r2SCAN+D3(BJ)-ATM gives C_Br⁰ in Ba₂BrCIN₂ (No. 8) (28-site supercell) (remark: doubtful: it relaxed to a cell whose proportions differ from the given one's by over 8%) a net spin moment of the cell of 3 μB and a largest spin moment on one atom of 2.400 μB.
r2SCAN+D3(BJ) predicts that Sc_Sr in H₂O₂Sr (No. 62) (1 out of 8) has a net spin moment of the cell of 1 μB and a largest spin moment on one atom of 0.027 μB.